DFT results

| formula | functional | conduction band discontinuity ΔE_c (positive if higher in the second layer) [eV] | valence band discontinuity ΔE_v (positive if higher in the first layer) [eV] | calculated bandgap of the first layer [eV] | calculated bandgap of the second layer [eV] |
|---|---|---|---|---|---|
| junction between InAlP (In content 50%) and GaAsP (P content 31.25%), pseudomorphic on GaAs(001) | HSE06 + SOC | 0.024 | -0.674 | 2.199 | 1.550 |